Calculated properties

Calculations on the (11-20) surface of Ru5Ni2 (R-3m) (6.6 Å film) with vdW-DF2 yield a work function of 4.85 eV.

With r²SCAN, we obtain for the (11-20) surface of Co1 Cu1 O3 (R-3) (9.7 Å film) (remark: doubtful) a work function of 6.18 eV.

With optB88-vdW, we obtain for a sheet of Se6 Ti2 V1 (C2/m) (1 layer) a work function of 5.73 eV.

With r2SCAN+SOC, we obtain for the (010) surface of Mo2 Ta2 W1 (Fmm2) (9.1 Å film) a work function of 4.75 eV.

With r²SCAN, we obtain for the (11-20) surface of Co1 Pt2 Rh1 (R-3m) (9.4 Å film) (remark: doubtful) a work function of 4.79 eV.

Calculations on the (010) surface of Al1 O4 W1 (Cmmm) (13.3 Å film) with optB86b-vdW yield a work function of 5.31 eV.

With PBEsol, we obtain for the (100) surface of Mo1 Ta7 (I4/mmm) (4.6 Å film) a work function of 4.65 eV.

With MS0, we obtain for the (010) surface of Ag5 Mg1 Pd6 (Cmmm) (18.0 Å film) a work function of 4.72 eV.

With HSE06, we obtain for the (001) surface of NiTi (P21/m) (13.9 Å film) a work function of 4.07 eV.

With optB88-vdW, we obtain for the (10-10) surface of hcp Ba (P63/mmc) (3.8 Å film) a work function of 2.55 eV. Experimentally, Ba (Im-3m) has a work function of 2.52 eV (approximate, photoelectric threshold).

With LDA, we obtain for the (110) surface of Al1 Co2 Si1 (P4/mmm) (15.2 Å film) a work function of 5.12 eV.

Calculations on the (10-10) surface of Ba2 Sr7 (P-3m1) (11.6 Å film) with HSE06 yield a work function of 2.39 eV.

With WC, we obtain for the (11-20) surface of Au1 In2 Sb1 Sn2 (R-3m) (5.4 Å film) a work function of 4.03 eV.

With vdW-DF-cx, we obtain for the (101) surface of TiVGe (P4/nmm) (9.5 Å film) a work function of 3.32 eV.

With r²SCAN, we obtain for the (110) surface of Mn5 Nb4 V1 (P4/mmm) (8.5 Å film) (remark: doubtful) a work function of 4.43 eV.

With r²SCAN, we obtain for the (100) surface of Ca1 Ga4 Ti2 (I4/mmm) (3.4 Å film) a work function of 4.52 eV.

Calculations on the (10-11) surface of Au4 Zn1 (R-3m) (10.0 Å film) with HSE06 yield a work function of 4.75 eV.

Calculations on the (110) surface of Al1 Co1 Nb1 Ni1 (F-43m) (8.3 Å film) with HSE06 (remark: doubtful) yield a work function of 4.54 eV.

Calculations on the (100) surface of Ta2Ru5As (Pbam) (5.4 Å film) with r2SCAN+D3(BJ)-ATM yield a work function of 4.23 eV.

Calculations on a (111) film of In2 Pd1 (about 7 Å thick, with Al for the outermost In) with PBEsol yield a work function of 4.16 eV.

Calculations on the (110) surface of MnP-type PdGe (Pnma) (7.6 Å film) with HSE06 yield a work function of 4.49 eV.

With SCAN+rVV10, we obtain for the (001) surface of Ga1 Ir1 Y1 (Pnma) (3.8 Å film) a work function of 2.82 eV.

Calculations on the (101) surface of VPt4 (I4/m) (9.8 Å film) with HSE06 yield a work function of 5.04 eV.

Calculations on the (11-20) surface of La2Pt3PdSn2 (P3m1) (4.6 Å film) with r²SCAN yield a work function of 3.17 eV.